Simulation summary

compound & symmetry & measured & theory & formation energy [eV per atom] \\
\hline
trigonal Hg2 Na2 Sm2 Tl3 & P-3m1, no. 164 & - & r2SCAN & -0.32 \\
orthorhombic Cl1 F1 O1 Sn2 & Cmme, no. 67 & - & r²SCAN+rVV10 & -1.67 \\
orthorhombic Cd1 La1 Li1 Sb2 & Cmc2_1, no. 36 & - & r²SCAN+rVV10 & -0.84 \\
K2NbO3(OH) & P21 & - & r2SCAN & -2.27 \\
Re3BeAlSi4 & I4mm & - & r2SCAN & -0.44 \\
orthorhombic Mo1 Sn1 Ti1 & Cmcm, no. 63 & - & r2SCAN & -0.16 \\
BeTiO3 & R3c & - & r2SCAN & -3.04 \\
orthorhombic Co3 Lu1 O6 & P2_12_12_1, no. 19 & - & r2SCAN & -1.96 \\
alpha-sodium amide & - & formation enthalpy -0.308 eV/atom (298 K) & r2SCAN & -0.41 \\
cubic Cl6 Ni1 Rb2 & Fm-3m, no. 225 & - & r²SCAN+rVV10 & -1.50 \\
hexagonal Au3 Cs1 & P-62m, no. 189 & - & r2SCAN & -0.26 \\
hexagonal Rh1 Te1 Y1 & P6_3mc, no. 186 & - & optB86b-vdW & -1.01 \\
orthorhombic Ag3 I3 P16 & Pmn2_1, no. 31 & - & r2SCAN & -0.07 \\
monoclinic Ga4 O7 Sr1 & C2/c, no. 15 & - & r2SCAN & -2.30 \\
orthorhombic As1 Bi1 Ca1 Cd1 Sr1 & Cmc2_1, no. 36 & - & HSE06 & -0.91 \\
ThPtSi & I41md & - & r2SCAN & -1.27 \\
tetragonal Hg5 Mg3 Zr1 & P4/mmm, no. 123 & - & r²SCAN+rVV10 & -0.21 \\
monoclinic Ca2 Rh2 Zn1 & C2/c, no. 15 & - & r2SCAN & -0.46 \\
CsAl3 & I-4m2 & - & r2SCAN & -0.01 \\
trigonal Cd2 In1 Lu1 S4 & P-3m1, no. 164 & - & HSE06 & -1.11 \\
PtB & R-3m & - & r2SCAN & -0.20 \\
tetragonal niobium arsenide & I4_1md, no. 109 & - & r2SCAN & -0.79 \\
Sc3SnC & Pm-3m & - & r2SCAN & -0.89 \\
Li2Ba3CuAs3 & P-6m2 & - & PBE & -0.91 \\